Computed values

With r²SCAN+D4, we obtain for Ba1 Ca2 Mg6 Sb6 [P-31m] (remark: doubtful: it includes the strain energy of another functional's geometry) an energy relative to the composition-weighted average of CaMg2Sb2 and BaMg2Sb2 in their P-3m1 forms of 16.85 meV per atom.